Computed values

According to r2SCAN on HSE06 geometries, the complex formed by Hf incorporated on the Al sublattice and O incorporated on the N sublattice in w-aluminum nitride (charge -1, spin 1/2, about Cs symmetry, nucleus: Al with 4 N at 1.88 to 1.89 Å, 5.32 Å from the atom with the most spin, mean of 2 alike) has a quadrupole coupling eQVzz/h of ²⁷Al of 1.67 MHz and a net spin on the atom (in its Voronoi cell) of 0.007 electrons.